DFT results

With r2SCAN meta-GGA, we obtain for NbVAu (space group Cmmm) a calculated density of 11.70 g cm⁻³, a mean nearest-neighbour (NN) spacing of 2.713 angstrom, an a of 4.166 angstrom, a cell parameter along the b axis of 13.37 angstrom, a lattice parameter c of 3.475 angstrom and a mean interatomic distance between niobium and its 12 nearest neighbouring atoms of 2.852 angstrom.

With r2SCAN meta-GGA, we obtain for Se substituting for S (next to 3 Re) in Re3SnS4Te4 (space group R3m) (1 in 16) a substitutional energy of 0.37 eV.

Calculations on a Ge-for-Ga substitution (12-fold site) in SrCoGa₅ (space group P4/mmm) (substituted fraction x = 1/20) with r²SCAN+SOC yield an average DOS within approximately ±0.4 eV of the Fermi level of 0.368 states/eV per atom.

Calculations on a neutral As interstitial in Ga5As4Sb (space group I-4) (40-atom cell) with DFT (PBEsol) (remark: doubtful: the moment doesn't fit the electron count, so bands are partly filled on this k-mesh) yield a total spin magnetic moment of the cell of 0.524 Bohr magnetons and a largest atomic spin magnetic moment of 0.091 Bohr magnetons.

Calculations on the (10-10) surface of Hg (space group P63/mmc) (11.0 Å film) with DFT (PBEsol) yield a mean nearest-neighbour (NN) spacing of 3.138 angstrom, a vertical distance between the film's topmost and bottommost nuclei of 10.63 angstrom and a min. internuclear distance of 3.112 angstrom.

Calculations on a neutral Au-site vacancy (next to 10 Au and 2 Pt) in PtAu₃ (space group Pmmm) (cell size N_atoms = 32) with r²SCAN+SOC yield an average DOS within approximately ±0.4 eV of the Fermi level of 0.452 states/eV per atom.

With r2SCAN meta-GGA, we obtain for a neutral Cu-site vacancy (9-fold site) in TiCu₂Al₃ (space group Pm) (cell size N_atoms = 24) an average outward breathing displacement of the defect's nearest neighbours of -0.046 angstrom and a largest atomic shift in the host crystal of 0.092 angstrom.

With HSE06 hybrid DFT, we obtain for CsHgFCl₂ (space group P2₁/m) an average electron effective mass of 0.54 m_0.

With r2SCAN meta-GGA, we obtain for MnFeAl (space group P4/nmm) (remark: doubtful: it relaxed to a cell whose proportions differ from the given one's by over 8%) a volume per atom of 12.4 A^3/atom.

With HSE06 hybrid DFT, we obtain for a Bi-for-Ge substitution in monoclinic manganese metagermanate (substituted fraction x = 1/8) (remark: not the ground state; doubtful) a calculated maximum bandgap in the neighbourhood of the Fermi energy of 1.581 eV.

With r2SCAN meta-GGA, we obtain for a neutral Th-site vacancy in β-thorium disilicide (cell size N_atoms = 24) an average outward breathing displacement of the defect's nearest neighbours of -0.030 angstrom and a largest atomic shift in the host crystal of 0.037 angstrom.

With PET-OMat-S (machine-learned potential), we obtain for the (001) facet of TaNb₂W₈ (space group C2/m) (6.9-Å-thick slab) a specific surface energy of 3.25 J/m2.